r2SCAN gives Re₃B (space group Cmcm, #63) (r2SCAN structure, axes a < c < b) an average carrier speed at the Fermi level of 5.13 ×10⁵ m/s.

LAK gives Ru₃LaB₂ (space group P6/mmm, #191) (r2SCAN structure) an average carrier speed at the Fermi level of 4.42 ×10⁵ m/s.

LAK gives PdLaSb (space group P6₃/mmc, #194) (r2SCAN structure) (remark: without dispersion, so weakly bound layers or chains may lie too far apart) an average carrier speed at the Fermi level of 3.88 ×10⁵ m/s.

r2SCAN with spin–orbit coupling predicts that PdMg₂La (space group Cmcm, #63) (r2SCAN structure, axes a < c < b) has an average carrier speed at the Fermi level of 4.42 ×10⁵ m/s.